At the DFT-HSE06 level, Ti2V3Cu (space group R-3m) shows a theoretical band gap of 0.0 eV.